DFT results

1. subsurface interstitial N under the stepped Ru(10-15) surface, the most weakly bound atom of an adsorbed layer of 4.9 N atoms/nm² (5 per cell), with the others left on the surface, most stable site 2.15 to 4.3 Å deep: rev-vdW-DF2 wavenumber ν̃ of the lowest of three localised nitrogen vibrations in a static lattice 644 cm^-1, wavenumber ν̃ of the second highest of three localised nitrogen vibrations in a static lattice 650 cm^-1, highest of the three N normal-mode frequencies in a rigid host 778 cm^-1